DFT results

At the PBEsol level, the (110) facet of Mn5FeCo4 (space group #123) (4.0 Å thin film) (remark: doubtful) shows a workfunction of 4.7 eV.

According to PBE0, a neutral vacant O site (VO) (site 1 of 3) in BaSe2O5 (space group #15) (periodic cell with 32 atoms) has a calculated maximum gap around the Fermi energy of 3.254 eV and a calculated E_gap (HOMO-LUMO) of 3.254 eV.

At the PBEsol level, Ba3MoO6 (space group R-3) shows a G_VRH of 22.52 GPa, a Hill Young's modulus EH of 62.25 GPa, an elastic stiffness constant C11 of 129.8 GPa, an elastic stiffness constant C12 of 66.76 GPa, an elastic stiffness constant C13 of 71.80 GPa and an elastic stiffness constant C33 of 113.8 GPa.

According to PBEsol, a (110)-oriented slab of Cu8Sb (t ≈ 11 Å, outermost Cu atoms replaced with Ag) has an average nearest-neighbor distance of 2.570 angstrom, a thickness between the outermost atoms of 11.36 angstrom and a minimum distance d_min from a substitution site to any atom in the rest of the slab of 2.749 angstrom.

At the r2SCAN+D3(BJ)-ATM level, a substitutional Ta impurity at the Zn site (TaZn) in cubic ZnS (1 out of 27) (remark: doubtful: the moment doesn't fit the electron count, so bands are partly filled on this k-mesh) shows a net spin magnetization integrated over the cell of 2.75 μB and a largest on-site spin moment of 1.300 μB.

According to r2SCAN, the (11-20) surface of Zn4SSe3 (space group P3m1) (5.9 Å film) has a calculated electronic band gap of 2.9 eV.

At the optB88-vdW level, orthorhombic MnAl6 shows an electronic density of states near the Fermi level (within about 0.4 eV) of 0.334 states/eV per atom.

According to r2SCAN+SOC, the (11-20) facet of Zr6InC (space group #148) (8.5 Å thin film) has a workfunction of 3.4 eV.

At the r2SCAN level, N substituting for O (site 2 of 4) in CuSeO4 (space group P-1) (1 in 24) shows a net spin magnetization integrated over the cell of 5 μB and a largest on-site spin moment of 0.701 μB.

At the r2SCAN level, ordered AgIn0.5Al0.5Te2 (space group #82) shows a unit-cell parameter a of 6.446 angstrom and a c of 12.47 angstrom.

At the PET-MAD-S 1.6 (machine-learned potential) level, Sc6IrAs2 (space group #189) shows an elastic stiffness constant C44 of 57.63 GPa, a Poisson's ratio (Hill) of 0.288, a polycrystalline longitudinal sound velocity of 4.937 km/s, an isotropic aggregate VS of 2.692 km/s and a θD from the mean sound velocity of 329.0 K.

At the PBEsol level, the (100) facet of ordered Mn2Ga0.5Al2.5 (space group #12) (17.7 Å thin film) shows an electronic density of states near the Fermi level (within about 0.2 eV) of 0.705 states/eV per atom, a DOS spin polarization near EF of -16.63 % and a largest on-site spin moment of 2.986 μB.